First-principles data

* Ag3Sc4 (space group I4/mmm, no. 139): r2SCAN closest Sc–Ag contact distance 2.87 Å
* Mo3Ni2K2O12 (space group P21/c, no. 14): r2SCAN+U closest Mo–O contact distance 1.71 Å, closest Ni–O contact distance 2.01 Å, closest K–O contact distance 2.62 Å